Y2Cu4Zn5 [Immm] / r²SCAN / nearest-neighbour Cu–Zn distance 2.48 Å / NN Zn–Zn separation 2.50 Å / nearest-neighbour Y–Cu distance 2.81 Å
YTaC2 [R-3m] / r²SCAN / nearest-neighbour Ta–C distance 2.26 Å / nearest-neighbour Y–C distance 2.48 Å
NbCuGa [P21/m] / r²SCAN / nearest-neighbour Cu–Ga distance 2.47 Å / nearest-neighbour Nb–Ga distance 2.74 Å
Pt2Ag3 [Pm] / r²SCAN / NN Pt–Pt separation 2.75 Å / NN Ag–Ag separation 2.76 Å
K2PbSnCl6 [R3] / r²SCAN+rVV10 / nearest-neighbour Sn–Cl distance 2.69 Å / nearest-neighbour Pb–Cl distance 2.77 Å / nearest-neighbour K–Cl distance 3.07 Å
La5Ag4 [C2/m] / r²SCAN / NN Ag–Ag separation 2.87 Å / nearest-neighbour La–Ag distance 3.05 Å
Co2Rh9Ir [P4/mmm] / r²SCAN / nearest-neighbour Co–Rh distance 2.63 Å / NN Rh–Rh separation 2.64 Å / nearest-neighbour Rh–Ir distance 2.68 Å
La2Pd4AgP3 [P-4m2] / r²SCAN / nearest-neighbour Pd–P distance 2.33 Å / nearest-neighbour Pd–Ag distance 2.58 Å / nearest-neighbour La–P distance 3.24 Å
Sr3Au8In3 [C2/m] / r²SCAN / nearest-neighbour Au–In distance 2.70 Å / NN Au–Au separation 2.77 Å / nearest-neighbour Sr–Au distance 3.16 Å
CaY2CSb [P4/mmm] / r²SCAN / nearest-neighbour Y–C distance 2.44 Å / nearest-neighbour Ca–C distance 2.48 Å / nearest-neighbour Ca–Sb distance 3.44 Å
SrGa2P2 [P63/mmc] / r²SCAN / NN Ga–Ga separation 2.45 Å / nearest-neighbour Ga–P distance 2.45 Å / nearest-neighbour Sr–P distance 3.05 Å
IBrCl [P1] / r²SCAN+rVV10 / nearest-neighbour I–Cl distance 2.41 Å / nearest-neighbour I–Br distance 2.60 Å
MnIn2SnBr6 [P21/c] / r²SCAN+U+rVV10 / nearest-neighbour Mn–Br distance 2.69 Å / nearest-neighbour Sn–Br distance 2.95 Å / nearest-neighbour In–Br distance 3.21 Å
YZn6Ga2 [P4/mmm] / r²SCAN / NN Ga–Ga separation 2.44 Å / nearest-neighbour Zn–Ga distance 2.52 Å / NN Zn–Zn separation 2.70 Å / nearest-neighbour Y–Ga distance 3.10 Å
TaNb3(PO4)6 [R3] / r²SCAN / nearest-neighbour P–O distance 1.52 Å / nearest-neighbour Ta–O distance 1.95 Å / nearest-neighbour Nb–O distance 1.97 Å
Mn3Pd5Sn2 [R-3m] / r²SCAN / nearest-neighbour Mn–Pd distance 2.65 Å / nearest-neighbour Pd–Sn distance 2.74 Å
GeNb2O6 [R3] / r²SCAN / nearest-neighbour Nb–O distance 1.80 Å / nearest-neighbour Ge–O distance 2.00 Å
C16H8O3 [P-1] / r²SCAN+rVV10 / nearest-neighbour C–H distance 1.08 Å / nearest-neighbour C–O distance 1.20 Å / NN C–C separation 1.21 Å
CrFeAs2 [Pnnm] / r²SCAN / nearest-neighbour Fe–As distance 2.50 Å / nearest-neighbour Cr–As distance 2.52 Å
RbCaP3O9 [P-6c2] / r²SCAN / nearest-neighbour P–O distance 1.49 Å / nearest-neighbour Ca–O distance 2.33 Å / nearest-neighbour Rb–O distance 2.93 Å
Li5H4F [R-3m] / r²SCAN / nearest-neighbour Li–F distance 2.00 Å / nearest-neighbour Li–H distance 2.00 Å
Ru2TiSn [P4/mmm] / r²SCAN / nearest-neighbour Ru–Sn distance 2.71 Å / nearest-neighbour Ru–Ti distance 2.71 Å
Nb2CoSi2 [Immm] / r²SCAN / nearest-neighbour Co–Si distance 2.23 Å / nearest-neighbour Nb–Si distance 2.67 Å
HfZr2NiCu2In3 [Amm2] / r²SCAN / nearest-neighbour Cu–In distance 2.58 Å / nearest-neighbour Ni–In distance 2.65 Å / nearest-neighbour Hf–Ni distance 2.76 Å / nearest-neighbour Zr–Ni distance 2.81 Å